Calculated properties

crystal	system	functional	remark	initial-state contribution to the Ga 1s binding energy shift from the average over Ga atoms in the defect-free film [eV]	Ga 1s binding energy shift in the initial-state approximation, relative to the same atom without the defect [eV]
amorphous GaZnO_x (Ga/Zn = 5/1)	Ga atom (bonded to 4 O; to 5 O without the defect; 3.04 Å from the defect) at interstitial H (charge +1; as a hydroxyl; nearest metals Ga at 2.4 Å, Ga at 2.5 Å, Ga at 2.9 Å, Ga at 3.0 Å and Ga at 3.0 Å)	DFT (r2SCAN)	not checked against measurements; a learned potential made the glass; without the cell's charged background, about 0.2 eV higher per unit of positive charge; with the core hole its sign may differ	0.15	0.12